DFT results

At the r2SCAN molecular dynamics level, one impact of a neutral 6.8 eV Xe atom on bare Pt(111) surface (projectile launched 45° from the normal, aimed to miss one top-layer platinum atom by 1.34 Å and another by 1.03 Å, 0 K substrate) (remark: not checked against measurements; one trajectory, not a mean) shows an exit energy of the reflected Xe of 3.48 eV, a kinetic energy of reflected xenon normalised to its impact energy (E/E_0) of 51.1 %, a θ_out of reflected Xe w.r.t. the surface normal of 51 degrees and a scattering angle of reflected Xe relative to the incident direction of 85 degrees.